Simulation summary

Within r²SCAN, Ti3Ga5 (space group No. 47) is found to have a ΔE_f of -0.49 eV atom⁻¹.
Within r²SCAN, B3As2Sb (space group No. 44) (+1.2% biaxial strain in the (010) plane) is found to have a strain energy per atom of 4.219 meV per atom and a mean in-plane stress σ_∥ (positive = tensile) of 3.711 GPa.